{"compound": "single H2O inserted into amorphous In-Ga-Zn oxide (1:1:2 cation ratio) as an intact molecule or an OH pair", "method": "DD-PBE0", "remark": "a learned potential made the glass; not checked against measurements, and a related check on crystals missed", "site-to-site scatter (1σ) next to voids of the energy to dissociate the molecule into two OH groups [eV]": 0.30}